Computed values

| Crystal | Case | Theory | Remark | Log10 of the Eyring rate per bond in s⁻¹ (80 °C, 1 mol/L of etchant) |
|---|---|---|---|---|
| Ge-O bond breaking by HF$_2$⁻(aq) in GeO$_2$ modeled as a Ge(OH)$_3$-OGe(OH)$_3$ cluster | 3 extra explicit H2O, [etchant] = 1 M, associative pathway | PBE0-D3(BJ)/SMD//B3LYP-D4 | this method missed its lab check; the change with temperature is unreliable | 8.3 |
| Ga–O bond cleavage in Ga(OH)$_2$(H$_2$O)-OGa(OH)$_2$(H$_2$O) (Ga$_2$O$_3$ cluster model) by HO$_2$⁻ in aqueous solution with the anion's O–O bond left intact | 3 additional explicit water molecules, 1 M etchant, pathway in which the metal first binds the incoming group | PBE0-D3(BJ)/SMD//B3LYP-D4 | this method missed its lab check; the change with temperature is unreliable; the metal has fewer neighbors than in many solids, so may react far more easily than its film; the metal may hold too few waters; ωB97M-V's barriers on metals are below measured ones; forms with a further bridge, which can be much lower, were left out | 5.8 |